ScIrAu2 (P4/mmm), neutral Ir-on-Au antisite, 32-atom cell; HLE17; density of electronic states g(E) within roughly 0.4 eV on either side of the Fermi level: 0.230 states/eV per atom
V5Mo7 (C2/m), (100) surface, 12.9 Å film; r²SCAN; average distance from each atom to its closest neighbor: 2.605 Å; height difference between the highest and lowest nuclei in the film: 10.81 Å; closest atom–atom distance: 2.540 Å
Mg4 S3 Sn1 Te2 (Cm); GGA-PBEsol; threshold energy for strong absorption (10 per micrometer): 1.942 eV; spectral reflectance at 589 nm: 38.94 %; refractive index at 589 nm: 4.167; k at 589 nm: 0.775; refractive index at 193 nm: 1.585; k at 193 nm: 2.529
K4 N6 O12 Ru1 (R-3), neutral point defect V<sub>N</sub>, 46-site supercell, all Δμ = 0 relative to the elemental phases; r²SCAN; defect formation enthalpy ΔH<sub>f</sub>: 1.38 eV